We ran DFT (PBEsol) on a single W adatom on Si(111), with one CH3 on each top Si atom (without surface reaction) (remark: the same calculation in r2SCAN+rVV10 missed its lab check; rests on an intact structure that is metastable against reacting with the surface) and found that its adatom binding energy E_b, free-atom reference (positive = bound) is 0.21 eV. When Mo adatom on bare TiN(111), Ti-terminated (without surface reaction) is calculated with r²SCAN+rVV10 (remark: this method missed its lab check; the program warned about an electronic state; the slab's magnetism may be an artefact), the adatom binding energy E_b, free-atom reference (positive = bound) is 3.98 eV.